[r2SCAN meta-GGA] Cs₂Fe₂O₃Se (R32): total magnetic moment per atom = 0.0 Bohr magnetons per atom
[DFT (PBE)] CeScS₂ (R3̄m): total magnetic moment per atom = 0.0 Bohr magnetons per atom